DFT results

crystal, case, theory, remark, result
"atomic N adsorbed on hydroxylated wurtzite ZnO(0001), with 5.6 bridging OH per nm²", coverage 0.92 per nm², ωB97M-V//r2SCAN+rVV10, not checked against measurements; the slab has an unscreened polarization field; a bond of the surface opens, "electronic adsorption energy ΔE_ads, exothermic negative -1.58 eV; ΔE_ads relative to ½ N2(g) 3.43 eV"
"bis(N,N'-diisopropylacetamidinato)cobalt adsorbed on α-cristobalite SiO2(101) with 4.9 single silanols per nm²", "coverage 0.61 per nm², intact", HSE06-D3//r2SCAN+rVV10, the same calculation in r2SCAN+rVV10 missed its lab check, "electronic adsorption energy ΔE_ads, exothermic negative -1.25 eV"
"BCl3 on the chlorinated (-111) surface of monoclinic HfO2, carrying 2.3 terminal and 6.9 bridging Cl per nm²", "coverage 0.76 per nm², intact", ωB97M-V//r2SCAN+rVV10, not checked against measurements, "electronic adsorption energy ΔE_ads, exothermic negative -0.41 eV"
"O2 adsorbed on fluorinated anatase TiO2(101), with 5.2 terminal F and 5.2 bridging F per nm²", "coverage 0.86 per nm², intact", r2SCAN+rVV10, not checked against measurements, "electronic adsorption energy ΔE_ads, exothermic negative -0.15 eV"